Formula & Symmetry & Method & Result \\
\hline
BaFeN3 & Pmc21 & r2SCAN meta-GGA & m*$_{DOS}$ (electrons) 2.7 m0; effective density of states for electrons at T = 300 K 1.1e+20 per cm³; ΔE to next CB (same spin) 0.13 eV; effective mass (holes) 2.1 m0; hole DOS mass m$_{dh}$ 4.8 m0; hole effective density of states (Nv) at 300 K 2.6e+20 per cm³ \\
Cs3ScU2Se6 & C2/m & r²SCAN+rVV10 & principal EFG component V$_{zz}$ at the Sc site 0.18 ×10²¹ V/m²; asymmetry parameter of the electric field gradient at Sc 0.24; modulus of the scandium nuclear quadrupole coupling e²Qq/h 0.942 MHz; highest NQR transition frequency for Sc 0.201 MHz \\
Cr14VS20 & C2/m & r2SCAN meta-GGA & enthalpy of formation -1.04 eV per atom \\
C$_{15}$H$_{11}$NO$_3$ & P$\bar{1}$ & r²SCAN+rVV10 & splitting of the top two valence bands 0.06 eV \\